Calculated properties

decomposition of surface-bound MoO2Br2 to surface-bound MoO2Br and bromine adatom on Mo(110) by rev-vdW-DF2 (remark: it probably has a faster way to split) -> molybdenum-bromine distance in the activated complex (bond being broken) 3.84 angstrom, ν_imag of the transition state (magnitude, slab frozen) 40 cm^-1, total net Bader charge of the adsorbed species in the TS geometry -2.41 e, zero-point energy correction to the forward activation energy -0.01 eV